Computed values

triclinic C₁₄H₁₅Br₂NO (space group P1̄, no. 2)
functional: HSE
calculated band gap E_g: 4.77 eV

Cs8Bi2Te (space group Immm)
functional: r2SCAN+rVV10
calculated band gap E_g: 0.61 eV

triclinic C₉H₁₀BrIO (space group P1̄, no. 2)
functional: HSE
calculated band gap E_g: 3.62 eV

monoclinic Cu₂GaS₂Se (space group Cc, no. 9)
functional: HSE
calculated band gap E_g: 0.00 eV

orthorhombic NbPRu (space group Pnma, no. 62)
functional: HSE
calculated band gap E_g: 0.00 eV

trigonal F₄InNa (space group P3₁, no. 144)
functional: r²SCAN
calculated band gap E_g: 5.15 eV

monoclinic Ba₂F₈Ir (space group C2/m, no. 12)
functional: HSE
calculated band gap E_g: 2.18 eV

KSnVO5 (space group C2/c)
functional: HSE
calculated band gap E_g: 3.81 eV